Computed values

Compound & Space group & System & Functional & Remark & Result \\
\hline
Ge2TaVZr2 & Immm, orthorhombic & - & r2SCAN & - & DOS within ~0.4 eV of E_F 0.511 states/eV per atom \\
Be2MgS8Zn5 & Amm2, orthorhombic & - & MACE-MPA-0 (machine-learned potential) & - & polycrystalline shear modulus in the Voigt-Reuss-Hill approximation 35.14 GPa; E_VRH 91.01 GPa; ω_max(Γ) of the simulation cell 489.4 1/cm; alloy formation enthalpy from the I-42m parent compounds BeZn3S4 and BeMg3S4 1.445 meV/atom; ν (Hill average) 0.295; longitudinal wave velocity of the polycrystalline aggregate 5.931 km/s \\
Ru2Si & C2/m, monoclinic & (001) facet, 16.2 Å film & HSE06 & doubtful: it includes the strain energy of another functional's geometry & surface formation energy 2.52 J/m² \\
ordered Pd4Te0.5S0.5 & P-4, tetragonal & - & HISS & - & theoretical electronic band gap 0.00 eV \\
Cd3Hg2STe4 & P1, triclinic & - & PBEsol & doubtful: it relaxed to a cell whose proportions differ from the given one's by over 8% & heat of formation -0.31 eV/atom \\
AlAsB3N3 & Pm, monoclinic & - & r2SCAN+rVV10 & - & DOS within ~0.4 eV of E_F 0.143 states/eV per atom \\
AsCuGeTe & R3m, rhombohedral & neutral vacancy on the germanium sublattice (V_Ge), 28-atom cell, from the pure elements & PET-OMat-S (machine-learned potential) & - & E_form 1.18 eV \\
BiS2Sc & C2/c, monoclinic & (010) facet, 3.6 Å film & HSE06 & doubtful: it includes the strain energy of another functional's geometry & surface formation energy 0.53 J/m² \\
CoGe2Ni2Pt & P4mm, tetragonal & - & r2SCAN & - & lattice constant a 3.547 Å; unit-cell parameter c 6.106 Å; ρ 11.17 g/cm³; avg. NN distance r_NN 2.348 Å; mean separation ⟨d⟩ between germanium and its 9 closest neighbors 2.462 Å \\
Al2In6N5P3 & P1, triclinic & germanium substitutional on aluminum (Ge_Al) (next to 1 N), 1 in 4 & BEEF-vdW & - & DOS within ~0.4 eV of E_F 0.090 states/eV per atom \\
Cu2Hf & P6/mmm, hexagonal & - & LDA & - & DOS within ~0.4 eV of E_F 0.532 states/eV per atom \\
MnS4Sb2 & P-1, triclinic & nitrogen substitutional on sulfur (N_S) (site 2 of 4), 1 in 16 & r2SCAN+rVV10 & not the ground state & mean dopant–neighbour distance over the 3 closest atoms 2.057 Å \\